DFT results

WZrS₄, two-dimensional crystal, +1% in-plane uniaxial strain perpendicular to the shortest lattice vector by PET-OMAD-S (machine-learned potential) -> strain energy per atom 0.798 meV per atom, uniaxial stress (tension positive) 0.791 N/m